At the PET-MAD-S 1.6 (machine-learned potential) level, tungsten incorporated on the molybdenum sublattice in A15 Mo<sub>3</sub>Ge (substitution level 1/24) shows a substitution energy E<sub>sub</sub> of 0.44 eV.

According to r2SCAN, vanadium incorporated on the titanium sublattice in YTi<sub>2</sub>Co<sub>3</sub> (space group P4/mmm) (substitution level 1/8) (remark: doubtful: the cells may be in different spin or electronic states, so their differences needn't come from the stated change) has a substitution energy E<sub>sub</sub> of -1.54 eV.

According to r2SCAN, Au substituting for Ti in tetragonal SrTiO3 (space group I4/mcm) (1 in 8) has a substitution energy E<sub>sub</sub> of 11.53 eV.

At the r2SCAN+SOC level, antimony incorporated on the silicon sublattice in MgCu<sub>2</sub>SiS<sub>4</sub> (space group I-42m) (substitution level 1/4) (remark: doubtful: it includes the strain energy of another functional's geometry) shows a substitution energy E<sub>sub</sub> of 2.73 eV.